DFT results

1. trigonal BaMgO2 (P3_121, trigonal): r2SCAN meta-GGA Ba-projected ⟨ω_ph⟩ 101 cm^-1, Mg-projected ⟨ω_ph⟩ 374 cm^-1, O-projected ⟨ω_ph⟩ 353 cm^-1
2. trigonal K3V5O14 (P31m, trigonal): r2SCAN meta-GGA K-projected ⟨ω_ph⟩ 103 cm^-1, V-projected ⟨ω_ph⟩ 384 cm^-1, O-projected ⟨ω_ph⟩ 424 cm^-1
3. 2H-LaBr2: r²SCAN+rVV10 La-projected ⟨ω_ph⟩ 111 cm^-1, Br-projected ⟨ω_ph⟩ 105 cm^-1
4. LiRuIn2 (Fm-3m): r2SCAN meta-GGA Li-projected ⟨ω_ph⟩ 337 cm^-1, Ru-projected ⟨ω_ph⟩ 125 cm^-1, In-projected ⟨ω_ph⟩ 118 cm^-1